First-principles data

TaNS (space group P6_3mc) | r2SCAN+rVV10 | computed Eg: 1.1 eV
NaMoNF3 (space group Cc) | r2SCAN meta-GGA | E_f: -2.1 eV/atom
MgMnCrSe3 (space group Cm) | r2SCAN+rVV10 | volume per atom: 20 Å³ per atom
SrFeO(BO3) (space group P-6) | r2SCAN+U | largest local moment: 3.84 μ_B | μ0M: 0.00 T | energy gain of the FM state over the most stable alternative spin configuration: -133 meV per magnetic atom
Ni3Sn2 (space group Pnma) | r2SCAN meta-GGA | E_f: -0.2 eV/atom [lab value: Ni3Sn2 (γ): formation enthalpy = -192.3 kJ/mol]
NiCuAl2 (space group P4/mmm) | the RPA on formation and cohesion (on PBEsol's orbitals) | compound formation energy from RPA total energies: -0.43 eV/atom
IrSeI (space group C2/m) | r2SCAN+D4 | ρ: 8.61 g cm⁻³
Tl2CdTe4 (space group I-42d) | r2SCAN+rVV10 | computed Eg: 0.0 eV
Zr2Te3I (space group P-3m1) | r2SCAN+rVV10 | magnetic moment per atom: 0.0 μB/atom
NaBF4 (space group C2221) | DFT (PBE) | shear elastic modulus: 1.3 GPa | Young modulus: 3 GPa
Sr2OTe (space group P3_121) | HSE06 hybrid DFT | computed Eg: 3.3 eV
chalcopyrite CuBS2 | an optimally tuned hybrid (PBE-based) | tuned short-range exact-exchange admixture: 24.4 % | spread Ω of the Wannier function used in the optimal tuning: 3.66 Å²
Tl3SbTe4 (space group I-43m) | r2SCAN+rVV10 | bulk modulus K: 20 GPa
LaMgBeH7 (space group P1) | r2SCAN meta-GGA | magnetic moment per atom: 0.0 μB/atom
LuHfSbO6 (space group P2) | r2SCANh | computed smallest direct gap: 4.64 eV | computed band gap including spin-orbit coupling: 4.61 eV | ρ: 9.08 g cm⁻³ | ΔE vs. competing phases: 37 meV per atom
PtTeSe (space group P3m1) | optB86b-vdW | ρ: 9.84 g cm⁻³ | ΔE vs. competing phases: 7 meV per atom | density of states at the Fermi level: 0.35 per eV per atom